Simulation summary

Task: estimate the HSE06 result for an As interstitial defect in zinc-blende BN (net charge +3 e).
Answer: As–N distance to the 3 nearest N neighbors 1.77 Å, As–N bond-stretching stiffness for each of the 3 N atoms closest to As 24.4 eV/Å², 4th shortest As–N interatomic distance 1.85 Å, spring constant along the line from arsenic to the 4th closest nitrogen atom 12.5 eV/Å², nearest-neighbor As–B distance 1.98 Å and As–B stretching force constant for the nearest B atom 13.0 eV/Å²

Task: estimate the GGA-PBEsol result for an As substitutional on Al in AlN (net charge +2 e).
Answer: As–N distance to the 4 nearest N neighbors 1.83 Å and As–N bond-stretching stiffness for each of the 4 N atoms closest to As 13.5 eV/Å²

Q: What does HSE06 give for an As substitutional on In in InN (net charge +2 e)?
A: The nearest-neighbor As–N distance is 1.85 Å, the As–N stretching force constant for the nearest N atom is 10.9 eV/Å², the distance from As to each of its 2nd to 4th closest N neighbours is 1.86 Å and the bond-stretching force constant between arsenic and each of its 2nd to 4th closest nitrogen atoms is 10.2 eV/Å².